First-principles data

vacuum-separated HfO₂ (011) slab containing 8 cation planes and constructed from the non-centrosymmetric orthorhombic structure (space group Pca2_1), polar axis c, with 2 × (OH⁻ added on the positive face and H⁺ added on the negative face) per 37 Å² cell by r2SCAN+rVV10 (remark: not checked against measurements; it may have no barrier to the lower form; only metastable) -> interlayer spacing between cation layers 1 and 2 (numbered from the positively polarized surface) 1.504 angstrom, interlayer spacing between cation layers 2 and 3 (numbered from the positively polarized surface) 1.841 angstrom, interlayer spacing between cation layers 3 and 4 (numbered from the positively polarized surface) 1.694 angstrom, interlayer spacing between cation layers 4 and 5 (numbered from the positively polarized surface) 1.700 angstrom, interlayer spacing between cation layers 5 and 6 (numbered from the positively polarized surface) 1.719 angstrom, interlayer spacing between cation layers 6 and 7 (numbered from the positively polarized surface) 1.795 angstrom